{"compound": "the asymmetric 61.9° grain boundary (1 -5 5)/(-7 -1 1) (Σ17) in CsCl-type IrAl", "method": "PBEsol + Landauer transport", "remark": "the same calculation in r2SCAN missed its lab check on pure metals' clean boundaries; may not be converged", "areal resistance [fΩ m²]": 8.31, "mean probability of electron backscattering into the (1 -5 5) grain for incidence from that grain [%]": 72.8, "mean probability of electron backscattering into the (-7 -1 1) grain for incidence from that grain [%]": 74.1, "Landauer conductance per unit area [×10¹⁵ S/m²]": 0.08836}